K2Ag2GeSe4 (space group Fddd), (010) surface, 10.2 Å film by r2SCAN -> electron affinity 3.50 eV
NiAs-type scandium monotelluride, Sn dopant on a Sc site, substituted fraction x = 1/24 by r2SCAN -> density of states within about 0.4 eV of the Fermi level 0.759 states/eV per atom
Br6Ca2Mn (space group C2/m, no. 12) by rVV10 (remark: doubtful) -> hole mass (harmonic mean over directions) 1.691 m_e
S2Se2VW (space group P1, no. 1), neutral vanadium-site vacancy (next to 1 S and 5 Se), 24-atom cell, μ_i = μ_i(pure element) by r²SCAN+SOC (remark: doubtful: it includes the strain energy of another functional's geometry) -> formation energy 4.38 eV
HfIn3Pd12 (space group P4/mmm, no. 123), Pt dopant on a Pd site (site 2 of 5), substituted fraction x = 1/24 by WC (remark: doubtful: it includes the strain energy of another functional's geometry) -> substitution energy 0.08 eV
Cu4S3Tl (space group P4/mmm, no. 123), neutral S-site vacancy (8-fold site), 32-atom supercell by PBEsol -> density of states within about 0.4 eV of the Fermi level 0.576 states/eV per atom
NpCl3 (neptunium trichloride) (space group P63/m, no. 176), (0001) surface, thickness t = 8.4 Å by PBEsol -> largest spin moment on one atom 3.618 μB
Sn4GeTe5 (space group C2/m) by r2SCAN -> lattice constant a 7.700 Å, lattice constant b 4.445 Å, lattice constant c 18.37 Å
orthorhombic chromium monoboride(100) surface, thickness t = 7.2 Å by PBEsol -> net magnetic moment 0.16 μB per atom
MgRhZn(001) surface (space group I4/mmm, no. 139), thickness t = 20.4 Å by PBEsol (remark: doubtful) -> density of states within about 0.2 eV of the Fermi level 0.440 states/eV per atom
elpasolite CrF6K2Na, Co dopant on a Cr site, substituted fraction x = 1/4 by r2SCAN (remark: doubtful: the moment doesn't fit the electron count, so bands are partly filled on this k-mesh) -> net spin moment of the cell 12.88 μB, largest spin moment on one atom 3.170 μB
Co2Pd3(10-11) surface (space group R-3m, no. 166), thickness t = 6.9 Å by MEAM (force field) -> surface energy 1.89 J/m²